Formula; Method; Remark; Result
P4/mmm Sr2Nb5O9(001) on Imma SiB3(010); r²SCAN+rVV10; this method failed a lab check: work of separation; work of separation W_sep 1.59 J/m^2
hexagonal AuSn (10-10) on monoclinic La2Si2O7 (001); r²SCAN+rVV10; this method failed a lab check: work of separation; work of separation W_sep 0.71 J/m^2
hexagonal InN (10-10) on orthorhombic ZnGeN2 (010); r²SCAN+rVV10; -; "work of separation W_sep 2.06 J/m^2; minimum distance across the interface d_min 1.92 Å; potential step due to the interface dipole -0.68 eV"
tetragonal Mn3Ga (001) on tetragonal BaO2 (001); r²SCAN+rVV10; this method failed a lab check: work of separation; work of separation W_sep 3.92 J/m^2
M-LiTa3O8 (110) on trigonal GaAsO4 (01-12); r²SCAN+rVV10; -; "work of separation W_sep 1.16 J/m^2; minimum distance across the interface d_min 1.81 Å; potential step due to the interface dipole 0.23 eV"
orthorhombic Ag5SbS4 (110) on monoclinic ZnV2O6 (10-1); r²SCAN+rVV10; -; "work of separation W_sep 0.47 J/m^2; minimum distance across the interface d_min 2.24 Å; potential step due to the interface dipole -0.43 eV"
monoclinic Y2SiO5 (10-1) on cubic BeS (111)B; r²SCAN+rVV10; -; "work of separation W_sep 1.75 J/m^2; minimum distance across the interface d_min 1.55 Å; potential step due to the interface dipole -2.86 eV"
tetragonal MnIr (110) on orthorhombic NiGe (101); r²SCAN+rVV10; -; "work of separation W_sep 4.06 J/m^2; minimum distance across the interface d_min 2.43 Å; contact potential difference Φ(MnIr) − Φ(NiGe) -0.12 eV"
hexagonal V2AlC (0001) on rhombohedral InGaZnO4 (11-20); r²SCAN+rVV10; this method failed a lab check: work of separation; work of separation W_sep 3.34 J/m^2
TiSi2 (111) [Fddd] on fcc Au (111); r²SCAN+rVV10; -; "work of separation W_sep 2.03 J/m^2; minimum distance across the interface d_min 2.34 Å; contact potential difference Φ(TiSi2) − Φ(Au) -0.70 eV"
cubic BN (110) on cubic InAs (110); r²SCAN+rVV10; -; "work of separation W_sep 0.39 J/m^2; minimum distance across the interface d_min 2.29 Å; potential step due to the interface dipole 0.86 eV"
F-43m CdSe(110) on F-43m GaSb(110); r²SCAN+rVV10; -; "ideal work of separation 1.11 J/m^2; closest atomic contact across the interface 2.49 Å; interface dipole barrier 0.19 eV"
tetragonal CdZnTe2 (001) [zincblende (100)] on skutterudite IrAs3 (100); r²SCAN+rVV10; -; "work of separation W_sep 0.68 J/m^2; minimum distance across the interface d_min 2.63 Å; potential step due to the interface dipole -0.11 eV"
fcc Rh (100) on 4H SiC (10-10); r²SCAN+rVV10; this method failed a lab check: work of separation; work of separation W_sep 3.99 J/m^2
Im-3m Li(110) on P21/m In6S7(001); r²SCAN+rVV10; this method failed a lab check: work of separation; work of separation W_sep 1.82 J/m^2
orthorhombic PdSi (011) on hexagonal WC (10-10); r²SCAN+rVV10; -; "work of separation W_sep 2.65 J/m^2; minimum distance across the interface d_min 1.83 Å; contact potential difference Φ(PdSi) − Φ(WC) -0.70 eV"